When orthorhombic InNdBa2S5 (Cmc21, #36) is calculated with r2SCAN+rVV10, the average volume per atom is 27 Å^3/atom. We ran r2SCAN+rVV10 on C11H18CdO10 (P-1) and found that its Cd-site V_zz is 6.85 ×10²¹ V/m² and its η_Q(Cd) is 0.44. We ran DFT-r2SCAN on the 119Sn Mössbauer spectrum of rhombohedral SnAuSe2 (R-3m, #166) and found that its isomer shift (IS) at the Sn site relative to CaSnO3 or SnO2 is 2.85 mm/s, its tin quadrupole splitting Δ is -0.03 mm/s, its Sn-site V_zz is 0.31 ×10²¹ V/m² and its η_Q(Sn) is 0.00. When orthorhombic BeSiAsP (I212121, #24) is calculated with DFT-r2SCAN, the ⟨q_Bader⟩(Be) is 1.59 e, the ⟨q_Bader⟩(Si) is 1.79 e, the ⟨q_Bader⟩(As) is -1.52 e and the ⟨q_Bader⟩(P) is -1.85 e. When the 121Sb Mössbauer spectrum of Zr3Bi2Sb (Cmcm) is calculated with r2SCAN+rVV10, the isomer shift (IS) at the Sb site relative to InSb is 1.69 mm/s, the Sb Mössbauer quadrupole coupling constant e²qQ is 0.68 mm/s, the Sb-site V_zz is -1.54 ×10²¹ V/m² and the η_Q(Sb) is 0.60. We ran DFT-r2SCAN on Li2Si (R-3m) and found that its unscreened Drude plasma energy is 4.15 eV, its minimum unscreened ħω_p over polarizations is 2.43 eV, its lowest volume plasmon energy E_p is 2.44 eV, its interband threshold energy E_ib is 0.61 eV, its width of the transparent region above the plasmon frequency is 0.00 eV and its solar-weighted absorptance of an optically thick sample is 53 %. When tetragonal InCu3Pd4 (I4/mmm, #139) is calculated with DFT-r2SCAN, the CIE L* is 82, the color coordinate a* is 0.00, the colour coordinate b* is 4 and the CIELAB chroma C* is 4. We ran DFT-r2SCAN on tetragonal AlHfIr2 (P4/mmm, #123) and found that its wavelength of the dip in R(λ) is 630 nm and its reflectance at the dip minimum is 41 %.